Simulation summary

Formula & Symmetry & Case & Theory & Remark & Ionisation energy [eV] & lab value \\
\hline
Si3O3N2 & Cc & (010) facet & r2SCAN & - & 6.64 & - \\
ordered GaTe0.75Se0.25 & P63/mmc & (0001) facet & r2SCAN+rVV10 & - & 5.24 & - \\
SnKCl3 & Pnma & (010) facet & r2SCAN+rVV10 & - & 5.15 & - \\
ordered Hg0.25Cd0.75Te & I-42m & (102) facet & r2SCAN+rVV10 & - & 5.39 & - \\
AlAuZn2Se4 & R-3m & (11-20) facet & r2SCAN & - & 5.93 & - \\
AlLiC & R-3m & (0001) facet & r2SCAN+rVV10 & - & 2.64 & - \\
Cd2AgBS4 & I-42m & (102) facet & r2SCAN & - & 5.79 & - \\
InMgTe2 & R-3m & (0001) facet & r2SCAN+rVV10 & - & 6.32 & - \\
Ba3LiSiTe4I3 & P63 & (10-10) facet & r2SCAN & - & 4.81 & - \\
tetradymite-type Sb2Te2Se & - & (0001) facet & r2SCAN+rVV10 & - & 4.98 & - \\
CsSi3P3 & C2/m & (100) facet & r2SCAN+rVV10 & - & 3.35 & - \\
Nb14GaLi13O28 & P-3 & (11-20) facet & r2SCAN & - & 3.20 & - \\
Al2BeC2 & I-42d & (110) facet & PBEsol & - & 4.98 & - \\
Cs4ZnSe4 & P21/m & (001) surface & r2SCAN+rVV10 & - & 2.50 & - \\
Hf3Rh4Te4 & P-43m & (310) facet & r2SCAN & - & 4.06 & - \\
K3GaSb2 & Ibam & (010) surface & r2SCAN+rVV10 & - & 2.72 & - \\
IrPrSi & P4/nmm & (001) facet & r2SCAN & 4f levels left out & 2.56 & - \\
AgHF2 & P-6m2 & (11-21) facet & r2SCAN & - & 7.05 & - \\
Al2Ge2Te5 & P-3m1 & (0001) facet & r2SCAN+D4 & - & 4.27 & - \\
WVKCs4O4F8 & Pmm2 & (110) facet & r2SCAN & - & 5.27 & - \\
TlCdB5O10 & P21/c & (11-1) surface & r2SCAN & - & 6.10 & - \\
RbAgZrSeS2 & Cmcm & (010) surface & r2SCAN+rVV10 & - & 1.97 & - \\
MgO & Fm-3m & (100) surface & r2SCAN & - & 5.44 & ionisation energy 6.7 eV (rock-salt, (100) face) \\
ThTl2Te3 & Fddd & (010) facet & r2SCAN+rVV10 & - & 4.86 & - \\
Ge2Ta2O7 & Cmc21 & (110) facet & r2SCAN+rVV10 & - & 6.40 & - \\
GaKO2 & Pbca & (011) facet & r2SCAN & - & 3.43 & - \\
Be3GePN5 & C2 & (10-3) surface & r2SCAN & - & 6.01 & - \\
zircon VDyO4 & - & (100) facet & r2SCAN & 4f levels left out & 7.59 & - \\
Sr4Be2Sb2S3 & P-3m1 & (0001) surface & r2SCAN+rVV10 & - & 5.34 & - \\
Sn2K2O3 & P42/nnm & (100) facet & r2SCAN & - & 2.69 & - \\
Si5O4N4 & Pmc21 & (010) surface & r2SCAN & - & 6.88 & - \\
CuHgTeBr & Pmma & (001) surface & r2SCAN & - & 5.59 & - \\